Crystal & Space group & System & Functional & Substitution energy E$_{sub}$ [eV] \\
\hline
NiRhP & P4/nmm & Al$_{Ni}$ center, sublattice concentration 1/8 & r2SCAN meta-GGA & 1.66 \\